Calculated properties

When the initial uptake of MoCl5 after the inhibitor benzaldehyde (100 Pa; a full layer wherever it stays) on bare W(110) vs. amorphous Si3N4 (4.3 nm⁻² NH2, 4.3 nm⁻² NH) (partial pressure of the precursor: 10 Pa) is calculated with transition-state theory on rev-vdW-DF2//r2SCAN+rVV10 (no better than guessing on published processes) (remark: this method missed its lab check on sticking probabilities; first steps on ideal surfaces, not a film's selectivity; one patch of a glass that a learned potential made; the slab has a lower form; this approach missed its lab check on selectivity; uptake on Si3N4 may be too high; uptake on W(110) may be too high), the decadic logarithm of the uptake rate ratio r(W(110))/r(Si3N4) at 250 °C is -0.6.